Computed values

| Formula | Space group | Case | Functional | Remark | Result |
|---|---|---|---|---|---|
| monoclinic Ti$_{2}$LaKO$_{6}$ | C2/m | - | HSE06 | - | cell volume per atom 16.8 Å³/atom |
| tetragonal ZnBaSi$_{3}$ | I$\bar{4}$m2 | - | r2SCAN | - | cell volume per atom 20.6 Å³/atom |
| monoclinic Al$_{2}$Ga$_{3}$InSb$_{6}$ | Cm | - | MACE-MPA-0 (machine-learned potential) | - | G$_{VRH}$ 23.77 GPa; E$_{VRH}$ 61.29 GPa; highest zone-center phonon frequency of the computed cell 292.8 cm⁻¹; mixing energy relative to Ga$_{2}$AlSb$_{3}$ and In$_{2}$AlSb$_{3}$ in the Cm structure 4.941 meV per atom; Poisson's ratio (Hill) 0.289; Vickers hardness predicted by an empirical model 3.589 GPa |
| orthorhombic InSbS$_{3}$ | Cmc2$_{1}$ | - | r2SCAN+D3(BJ) | - | cell volume per atom 23.7 Å³/atom |
| trigonal AlGa$_{5}$P$_{2}$Sb$_{4}$ | P3m1 | - | PBEsol | - | incompressibility 59 GPa |
| rhombohedral TlHgAs$_{3}$O$_{6}$ | R3 | - | r2SCAN | - | hole eff. mass (directional harmonic avg.) 1.350 mₑ |
| cubic Mo$_{3}$Nb | Fm$\bar{3}$m | - | HSE06 | - | calculated energy band gap 0.00 eV |
| RbY2TlS4 | P-6m2 | - | PBEsol | - | incompressibility 49 GPa |
| cubic RbCs$_{2}$AsF$_{6}$ | Fm$\bar{3}$m | - | r2SCAN | - | calculated minimum direct band gap 4.978 eV |
| hexagonal Zn$_{3}$Ag$_{2}$Sc | P6/mmm | - | PET-MAD-S 1.6 (machine-learned potential) | without LO-TO splitting | highest-frequency Γ mode without LO–TO splitting 263 cm⁻¹ |
| trigonal Mn$_{3}$Cd$_{3}$S$_{2}$Se$_{4}$ | P$\bar{3}$m1 | - | r2SCAN | not the ground state | polycrystalline transverse sound velocity 2.485 km s⁻¹; Debye temperature Θ$_{D}$ from the average sound velocity 300.5 K |
| tetragonal B$_{2}$PAs | I$\bar{4}$2d | -4.5% uniaxial strain parallel to [110] | r2SCAN | - | mean lateral strain ε$_{lat}$ 0.513 % |
| trigonal ordered In$_{0.5}$Al$_{1.5}$NAs | P3m1 | +2.4% shear deformation between [1$\bar{1}$00] and [11$\bar{2}$0] | SOGGA | - | calculated energy band gap 0.00 eV |
| tetragonal ordered HgSn$_{0.5}$Ge$_{0.5}$P$_{2}$ | I$\bar{4}$ | - | SevenNet-0 (machine-learned potential) | - | incompressibility 62 GPa |
| half-Heusler IrTiAs | F$\bar{4}$3m | - | r2SCAN | - | cell volume per atom 17.1 Å³/atom |
| InGa2Al3As4Sb2 | Cm | -3% uniaxial strain along [100] | r2SCAN | - | longest Sb–X distance (X = first-shell neighbor) 2.751 Å; mean lateral strain ε$_{lat}$ 0.794 % |
| CSe2 | C2/c | - | r2SCAN+D3(BJ) | - | theoretical density 3.188 g/cm^3; mean nearest-neighbour (NN) spacing 1.692 Å; unit-cell parameter a 8.471 Å; unit-cell edge length b 8.274 Å; unit-cell edge length c 6.055 Å; β angle of the conventional unit cell 123.4 deg |
| monoclinic TaHfSi$_{2}$CGe$_{3}$ | Cm | - | PBEsol | - | density of electronic states g(E) within roughly 0.2 eV on either side of the Fermi level 0.398 states/eV per atom; G$_{VRH}$ 28.72 GPa; E$_{VRH}$ 79.09 GPa; Poisson's ratio (Hill) 0.377; longitudinal acoustic velocity (polycrystalline average) 4.421 km s⁻¹; polycrystalline transverse sound velocity 1.964 km s⁻¹ |
| monoclinic PbSiO$_{4}$ | P2/c | - | r2SCAN | - | mean bond length between the Pb site and its 6 nearest neighbours 2.196 Å |
| monoclinic AlAg$_{3}$La | Cm | - | HSE06 | - | density of electronic states g(E) within roughly 0.2 eV on either side of the Fermi level 0.384 states/eV per atom |
| orthorhombic AlCuNi | Imma | - | PBEsol | without LO-TO splitting | highest-frequency Γ mode without LO–TO splitting 567 cm⁻¹ |
| orthorhombic SrBa$_{2}$F$_{6}$ | Immm | - | PBEsol | - | total (electronic + ionic) dielectric constant 8.2 |
| orthorhombic Mo$_{4}$W$_{3}$Ta | Pmmm | constrained to the TaNb$_{3}$Mo$_{4}$ lattice | LDA (VWN) | - | calculated energy band gap 0.00 eV |
| In4BAs2PSb2 | Cm | - | PBEsol | - | G$_{VRH}$ 30.00 GPa; E$_{VRH}$ 77.01 GPa; highest zone-center phonon frequency of the computed cell 573.0 cm⁻¹; mixing energy relative to In$_{4}$BAs$_{3}$Sb$_{2}$ and In$_{4}$BP$_{3}$Sb$_{2}$ in the Cm structure 5.018 meV per atom; Poisson's ratio (Hill) 0.284; Vickers hardness predicted by an empirical model 4.529 GPa |
| K2Ca2I5Br | Amm2 | - | mBEEF | - | cell volume per atom 40.8 Å³/atom |
| Zn2HgAsI3 | Pm | - | LDA | without LO-TO splitting | highest-frequency Γ mode without LO–TO splitting 272 cm⁻¹ |
| Ni2GeO4 | Fd-3m | -1% biaxial strain in the (001) plane | PBEsol0 | - | cell volume per atom 9.6 Å³/atom |
| monoclinic HgCdZnSe$_{2}$Te | Cm | - | LDA | doubtful: it includes the strain energy of another functional's geometry | E$_{form}$ -0.37 eV/atom |
| monoclinic NiCuO$_{2}$ | C2/m | - | r2SCAN | - | magnetic moment per atom 0.25 Bohr magnetons per atom |
| trigonal Zr$_{3}$STe$_{5}$ | P3m1 | - | rVV10 | - | minimum optical phonon frequency ω$_{min}$ at the Γ point (imaginary modes negative) 20.04 cm⁻¹ |
| orthorhombic NbTaAsN | Pmm2 | - | HSE06 | - | E$_{form}$ -0.68 eV/atom |
| tetragonal Al$_{4}$Ti$_{5}$Y | P4/mmm | constrained to the YSc$_{5}$Al$_{4}$ lattice | PBEsol+DMFT | - | max. long-lived d moment (PM state) 0.843 μ_B; largest instantaneous d-shell moment m$_{inst}$ 1.832 μ_B; quasiparticle mass enhancement 1/Z 1.532 |